DFT results

r2SCAN-L gives YPdAu4 [R3m] (remark: doubtful: the average over energy may be far from the value at the Fermi level itself, and can even change the other way) a density of states within about 0.2 eV of the Fermi level of 0.501 states/eV per atom.
WC predicts that MgIr3 [Imm2] (-2.25% biaxial strain in the (001) plane) has a density of states within about 0.2 eV of the Fermi level of 0.459 states/eV per atom and a mean Fermi velocity of 5.675 10⁵ m/s.
mBEEF predicts that MnPt4 [I4/m] (remark: not the ground state) has a density of states within about 0.2 eV of the Fermi level of 1.109 states/eV per atom, a spin polarisation near the Fermi level of 7.00 % and a largest spin moment on one atom of 4.079 μB.
HSEsol gives WNi3In2 [P4/mmm] a density of states within about 0.2 eV of the Fermi level of 0.433 states/eV per atom.
PBEsol predicts that TaZn2 [Immm] (at the lattice parameters of TaPd2) has a density of states within about 0.2 eV of the Fermi level of 0.902 states/eV per atom, a mean Fermi velocity of 3.316 10⁵ m/s, a Drude plasma energy (mean over directions) of 4.909 eV and a resistivity times mean free path, ρλ (mean over directions) of 8.375 10⁻¹⁶ Ω m².
TM predicts that CoRu7 [Fm-3m] has a density of states within about 0.2 eV of the Fermi level of 0.996 states/eV per atom.
HSE06 predicts that Hf2CCd [R3m] has a density of states within about 0.2 eV of the Fermi level of 0.400 states/eV per atom and a mean Fermi velocity of 4.910 10⁵ m/s.
r2SCAN predicts that Ti2Mo2N3 [C2/m] has a density of states within about 0.2 eV of the Fermi level of 0.481 states/eV per atom.